Within rev-vdW-DF2, Ta<sub>2</sub>Se<sub>8</sub>ICl (P1) is found to have a formation energy per atom of -0.54 eV per atom. K<sub>5</sub>AuP<sub>2</sub> (R-3m) was studied in DFT-PBEsol, where its formation energy per atom equals -0.36 eV per atom. Ba<sub>4</sub>SnP (P4/mmm) was studied in MACE-MPA-0 (machine-learned potential), where its formation energy per atom equals -0.66 eV per atom. Within rMS-RPBEl, Ag<sub>4</sub>SbSe<sub>4</sub> (C2/m) (remark: doubtful: it includes the strain energy of another functional's geometry) is found to have a formation energy per atom of 0.01 eV per atom. Within MACE-MPA-0 (machine-learned potential), Sr3GaSb3 (P21/c) is found to have a formation energy per atom of -0.88 eV per atom. Ca<sub>2</sub>Ti<sub>2</sub>S<sub>5</sub>O (Fmm2) was studied in MACE-MPA-0 (machine-learned potential), where its formation energy per atom equals -1.78 eV per atom. Within PET-OMat-S (machine-learned potential), Hf<sub>3</sub>Fe<sub>2</sub>In (P4/mmm) is found to have a formation energy per atom of -0.26 eV per atom. Within r2SCAN+D3(BJ), lithium-intercalated graphite (LiC<sub>6</sub>) (remark: doubtful: it includes the strain energy of another functional's geometry) is found to have a formation energy per atom of -0.11 eV per atom. Within DFT-r2SCAN, Mg<sub>2</sub>PdSn<sub>2</sub> (I4<sub>1</sub>/amd) is found to have a formation energy per atom of -0.39 eV per atom. Within DFT-PBEsol, Sr<sub>3</sub>Au<sub>2</sub>Sn<sub>2</sub> (C2/m) is found to have a formation energy per atom of -0.70 eV per atom. MgCu<sub>2</sub>GeSe<sub>4</sub> (I-42m) was studied in PBEsol+D3 (remark: doubtful: it includes the strain energy of another functional's geometry), where its formation energy per atom equals -0.39 eV per atom. Within DFT-HSE06, Na<sub>2</sub>ScSbS<sub>4</sub> (P2/m) is found to have a formation energy per atom of -1.29 eV per atom. Y<sub>2</sub>Ag<sub>2</sub>ZrTiS<sub>8</sub> (C2/m) was studied in DFT-HSE06, where its formation energy per atom equals -1.55 eV per atom. Cd<sub>4</sub>SnGe<sub>3</sub>As<sub>8</sub> (C2) was studied in PET-MAD-S 1.6 (machine-learned potential), where its formation energy per atom equals -0.15 eV per atom. Within DFT-PBEsol, Sr<sub>2</sub>Sn<sub>3</sub>O<sub>8</sub> (C2/m) is found to have a formation energy per atom of -2.19 eV per atom. Within DFT-HSE06, Hf<sub>4</sub>InSn (P4/mcc) (remark: doubtful: it includes the strain energy of another functional's geometry) is found to have a formation energy per atom of -0.24 eV per atom. TiTaMoAl (P4mm) was studied in r2SCAN+SOC (remark: doubtful: it includes the strain energy of another functional's geometry), where its formation energy per atom equals -0.31 eV per atom. ordered Ga<sub>0.625</sub>Al<sub>0.375</sub>Sb (Cm) was studied in PET-MAD-S 1.6 (machine-learned potential), where its formation energy per atom equals -0.24 eV per atom. Within DFT-r2SCAN, AgRa2ReO6 (Fm-3m) is found to have a formation energy per atom of -2.14 eV per atom. Within DFT-HSE06, Cu<sub>3</sub>Nb<sub>2</sub>O<sub>8</sub> (P-1) (remark: not the ground state) is found to have a formation energy per atom of -1.81 eV per atom. ScAlCl<sub>6</sub> (R3) was studied in rev-vdW-DF2, where its formation energy per atom equals -2.01 eV per atom. Within DFT-HSE06, Ti<sub>2</sub>Ru<sub>6</sub>B (Fm-3m) (remark: doubtful: it includes the strain energy of another functional's geometry) is found to have a formation energy per atom of -0.41 eV per atom. Mg<sub>3</sub>La<sub>3</sub>Au<sub>2</sub>In (P-62m) was studied in r2SCAN+SOC (remark: doubtful: it includes the strain energy of another functional's geometry), where its formation energy per atom equals -0.63 eV per atom. Within r2SCAN+rVV10, pyrite-type lead(IV) oxide is found to have a formation energy per atom of -1.01 eV per atom. Measurements on PbO2 (plattnerite, P42/mnm) find a formation enthalpy of -277.4 kJ/mol, or -0.9584 eV/atom (298.15 K). SnBr2 (P63/m) was studied in PET-OMAD-S (machine-learned potential), where its formation energy per atom equals -0.90 eV per atom. In the lab, SnBr2 (Pnma) shows a formation enthalpy of -63.6 kcal/mol (single crystal, 298 K). BeZn3Se3S (R3m) was studied in PET-MAD-S 1.6 (machine-learned potential), where its formation energy per atom equals -0.92 eV per atom. Within DFT-HSE06, Cu<sub>4</sub>Zn<sub>2</sub>Ge<sub>2</sub>S<sub>4</sub>Te<sub>3</sub>Se (P1) is found to have a formation energy per atom of -0.44 eV per atom. TiGaAl (I4<sub>1</sub>/amd) was studied in DFT-PBEsol, where its formation energy per atom equals -0.48 eV per atom. YLuNi<sub>2</sub>In<sub>4</sub> (Amm2) was studied in BLYP, where its formation energy per atom equals -0.31 eV per atom. Within PET-OMat-S (machine-learned potential), Zr<sub>4</sub>WGe<sub>3</sub> (I4/mcm) is found to have a formation energy per atom of -0.67 eV per atom. Within DFT-HSE06, Ba<sub>6</sub>NiCu (P-31c) (remark: doubtful: it includes the strain energy of another functional's geometry) is found to have a formation energy per atom of 0.00 eV per atom. SrPb4SeS4 (Imm2) was studied in DFT-HSE06, where its formation energy per atom equals -0.91 eV per atom.